At the r2SCAN+U level, Cs2V2O(PO4)2 (P-1) shows a heat of formation of -2.5 eV/atom. According to r2SCAN+U, monoclinic MoAc$_{2}$YO$_{6}$ (P2$_{1}$/c, no. 14) has an electron effective mass m$_{e}$* along the b direction of 1.1 mₑ, an electron effective mass at 12° from c* of 3.2 mₑ and an electron effective mass in a direction tilted 12 degrees from the a axis of 4.6 mₑ. At the r²SCAN level, monoclinic Ag$_{3}$O$_{2}$F$_{2}$ (C2/m, no. 12) shows a m(O) of 0.28 μ_B. According to r²SCAN, trigonal GaNbHfC (P-3m1, no. 164) has a plasma energy ħω_p of 3.00 eV, an RMS Fermi velocity of 4.35 ×10⁵ m/s, a resistivity–mean free path product (ρλ) of 25.6 ×10⁻¹⁶ Ω m², a minimum plasma frequency of 2.97 eV, a plasma frequency along the direction where it is highest of 3.02 eV and a ρλ product along the best axis of 25.3 ×10⁻¹⁶ Ω m². At the r2SCAN+rVV10 level, monoclinic Pu$_{2}$AgK$_{3}$Se$_{6}$ (C2/m, no. 12) shows a volume per atom of 28 Å^3/atom. According to r2SCAN+U+rVV10 shifted to the HSE06 gap, monoclinic VNaRb$_{2}$I$_{6}$ (C2/m, no. 12) has a n(589 nm) at 50° from the a axis of 2.00, a refractive index at 589 nm at 38° to the c axis of 2.34 and an index of refraction for b-polarized light (589 nm) of 2.76. At the r²SCAN level, hexagonal Al$_{3}$Zr$_{5}$Mg (P6$_{3}$/mcm, no. 193) shows a Zr 4d partial density of states at the Fermi level per eV per Zr atom of 1.12 and an Al 3p partial density of states at the Fermi level per eV per Al atom of 0.23. At the r2SCAN+rVV10 level, tetragonal SnLaOTe$_{2}$ (P4/nmm, no. 129) shows a V$_{zz}$ at the O nucleus of 0.91 ×10²¹ V/m², an asymmetry parameter η of the O EFG tensor of 0.00, an O quadrupolar coupling magnitude of 0.564 MHz and a frequency of the uppermost O NQR line of 0.169 MHz. According to r²SCAN, monoclinic Ga$_{5}$CuS$_{8}$ (C2, no. 5) has a stiffness coefficient c$_{11}$ of 103 GPa, a stiffness coefficient c$_{12}$ of 39.7 GPa, a stiffness coefficient c$_{13}$ of 11.3 GPa, a stiffness coefficient c$_{22}$ of 81.9 GPa, a stiffness coefficient c$_{23}$ of 39.3 GPa and a stiffness coefficient c$_{33}$ of 103 GPa. At the HSE level, Cs3PdF5 (P4/mbm) shows a computed minimum vertical gap between the valence and conduction bands of 4.73 eV, a computed band gap with SOC of 4.60 eV and a computed lowest direct energy gap with spin–orbit effects of 4.62 eV. At the r²SCAN level, orthorhombic NaKRb$_{2}$H$_{4}$ (Cmcm, no. 63) shows a heat of formation of -0.2 eV/atom. At the r2SCAN+rVV10 level, the 155Gd Mössbauer spectrum of Gd6CoTe2 (P-62m) shows a ⟨δ⟩ relative to the SmPd$_{3}$ source of 0.26 mm/s.